Simulation summary

When the etch step (*Ge)3GeF + HF(g) + NH3(g) → (*Ge)2GeF2 + *GeH + NH3(g) (HF breaking the Ge-Ge back bond, with NH3 as the proton's relay) on (111) surface of germanium with every outermost atom terminated by a single hydrogen atom (1.25 nm² cell) is calculated with r2SCAN+rVV10, the ΔZPE of reaction (isolated reactants to isolated products) is 0.00 eV.
We ran r2SCAN+rVV10 on the etch step (*O)SiF3 + HF(g) + NH3(g) → *OH + NH3(g) + SiF4(g) (HF breaking the last Si-O back bond, with NH3 as the proton's relay; once the site has reacted with 2 HF) on a-SiO2 with 4.1 OH/nm² (at a site where one Si atom starts bonded to F at 1.57, F at 1.57, F at 1.57, O at 1.59 Å, 1.45 nm² cell) (remark: a structure isn't fully relaxed; one patch of a glass that a learned potential made; one site of one small amorphous model; the surface is metastable, as it has a lower form) and found that its ΔZPE of reaction (separated reactants → separated products) is 0.06 eV.
When the reaction In-O + CH3OH → In-OCH3 + H-O of one molecule with one In-O bond in amorphous-phase In2O3 (at one 2.12 Å bond picked for a low product, with the attacked In bonded to 6 O, and the leaving O to 4 In at angles of 94°, 94° and 115° to the bond) is calculated with r2SCAN+rVV10 (remark: a learned potential made the glass; other bonds change too; the molecule splits at another bond first; the attacked bond doesn't fully break), the ZPE(products) − ZPE(free reactant molecule) − ZPE(empty glass) is 0.09 eV.
When the etch step *Ga + *NH + HCl(g) + H2O(g) → *Ga-Cl + *NH-H + H2O(g) (HCl splitting its H-Cl bond over Ga and NH, with H2O as the proton's relay) on GaN(10-10) with coadsorbed NH2 (one on each surface Ga) and H (one on each surface N) (0.99 nm² cell) is calculated with r2SCAN+rVV10, the ΔZPE of reaction (isolated reactants to isolated products) is 0.17 eV.
We ran r2SCAN+rVV10 on the reaction Cl* + H* → HCl(g) (recombinative desorption) at neighbouring atoms of two dimers in one row (Si-Cl and Si-H) on otherwise H-terminated Si0.25Ge0.75(001)-(2×1), coherently strained to Si (−3.0% strain) (2.36 nm² cell) (remark: one random arrangement of the alloy) and found that its change in the reaction energy on including ZPE, with the products fully separated is -0.07 eV.
We ran r2SCAN+rVV10 on the reaction SiH3* + H* → SiH4(g) (recombinative desorption) at two neighbouring top atoms (N-SiH3 and N-H) on H-terminated InN(000-1) apart from the reaction site (H on three top atoms in four, 1.30 nm² cell) and found that its change in the reaction energy on including ZPE, with the products fully separated is -0.19 eV.
When the reaction In-O + H2S → In-SH + H-O of one molecule with one In-O bond in amorphous-phase InGaZnO4 (at one 2.23 Å bond picked for a low transition state, with the attacked In bonded to 6 O, and the leaving O to 1 Ga, 2 Zn and 1 In at angles of 95°, 123° and 126° to the bond) is calculated with r2SCAN+rVV10 (remark: a learned potential made the glass; other bonds change too; the molecule falls apart with no barrier), the ZPE(products) − ZPE(free reactant molecule) − ZPE(empty glass) is 0.19 eV.
When the ligand transfer O* + SOBr2 → O-SOBr* + Br*, which hands Br to a top Zn atom (originally bonded to 3 O) on bare (10-10) surface of wurtzite ZnO (1.34 nm² cell) is calculated with r2SCAN+rVV10 (remark: other bonds change too), the change in zero-point energy from the separated reactants to the product is 0.02 eV.
When the reaction Si-H + H2 → Si-H + H2 of one molecule with one Si-H bond in amorphous silicon nitride with excess silicon and 13 at.% incorporated H (SiN:H, simulated as Si52N56H16) (at one 1.49 Å bond picked for a low transition state, with the attacked Si bonded to 1 H, 2 N and 1 Si, and the leaving H to 1 Si) is calculated with r2SCAN+rVV10 (remark: the glass is a bond-switching model; an exchange, so it measures only a rearrangement of the glass), the ΔE_ZPE for the reaction of the free gas with the empty glass, with the by-product removed to the gas phase is 0.00 eV.
When the etch step *Ti + *OH + HF(g) → *Ti-F + H2O(g) (HF turning OH into H2O, with its F going to Ti) on hydroxylated tetragonal SrTiO3(001), SrO-ended, with 3.3 OH that bridge two Sr and 3.3 lattice OH per nm² (1.21 nm² cell) is calculated with r2SCAN+rVV10 (remark: the surface is metastable, as it has a lower form), the ΔZPE of reaction (separated reactants → separated products) is 0.01 eV.
When the etch step (*N)2SiCl2 + HCl(g) → (*N)SiCl3 + *NH (HCl breaking the Si-N back bond; once the site has reacted with 1 HCl; the site also has a dative bond to *NH2) on β-phase Si3N4 (0001) surface functionalized with chlorine at 6.0 atoms/nm² and NH at 6.0 groups/nm² (1.50 nm² cell) is calculated with r2SCAN+rVV10 (remark: includes the relief of any strain from the step before; other bonds change too), the zero-point vibrational energy (ZPVE) contribution to the reaction energy from isolated reactants to product is 0.13 eV.
When the etch step (*Si)2(*SiF)SiF → the surface without it + SiF2(g) (SiF2 leaving, with its neighbour's F; biaxially strained by -2%) on Si(100)-2×1 with the dangling bond of every dimer atom saturated by one F (1.14 nm² cell) is calculated with r2SCAN+rVV10 (remark: for the first to leave a perfect terrace), the zero-point energy change of reaction, to the separated products is -0.13 eV.
We ran r2SCAN+rVV10 on the ligand transfer O* + COCl2 → O-COCl* + Cl*, which hands Cl to a top Al atom (originally bonded to 3 O) on bare α-Al2O3(0001) (1.37 nm² cell) (remark: includes a rearrangement of the surface) and found that its change in zero-point energy from the separated reactants to the product is 0.04 eV.
When the reaction Sc (adatom) + Al (top layer) → Sc (top layer) + Al (adatom) (an adatom's exchange into the top layer) on clean AlN(11-20) (1.07 nm² cell) is calculated with r2SCAN+rVV10, the ZPE contribution to the reaction energy ΔE is -0.02 eV.
When the reaction Ge-S + H2S → Ge-SH + H-S of one molecule with one Ge-S bond in amorphous GeS2 (at one 2.42 Å bond picked for a low product, with the attacked Ge bonded to 2 S, and the leaving S to 2 Ge at an angle of 89° to the bond) is calculated with r2SCAN+rVV10 (remark: a learned potential made the glass; other bonds change too; the search may have missed a lower form), the ZPE(products) − ZPE(free reactant molecule) − ZPE(empty glass) is 0.06 eV.
We ran r2SCAN+rVV10 on the reaction Sb(CH3)3(g) → Sb(CH3)2* + CH3* (dissociative adsorption) at the two atoms of one dimer (bare As and bare As) on bare c(4×4)β-reconstructed GaAs(001) surface (the dimer is the middle one of its block, 1.28 nm² cell) (remark: one fragment hasn't reached its own site; other bonds change too) and found that its zero-point correction to ΔE_rxn, from the separated reactants to the product is 0.05 eV.